{"compound": "α-quartz SiO2", "space_group": "P3221", "system": "F on O's site next to interstitial H, charge -1, spin 1/2, about C1 symmetry, nucleus: O with 2 Si at 1.59 to 1.71 Å, 3.02 Å from the atom with the most spin", "method": "r2SCAN on HSE06 geometries", "remark": "this charge is never the stable one", "¹⁷O quadrupolar coupling constant CQ [MHz]": -5.40, "site spin magnetisation (Voronoi-cell integration) [electrons]": 0.029}